compound & case & theory & remark & energy relative to the rutile phase [meV per formula unit] \\
\hline
(N, F) co-doped anatase TiO$_{2}$ (1 N_O + 1 F_O in 16 f.u.) & lowest arrangement found, stress-free & PBEsol & the same calculation in r2SCAN+rVV10 missed its lab check; these methods wrongly put other TiO2 phases below rutile & -57.5 \\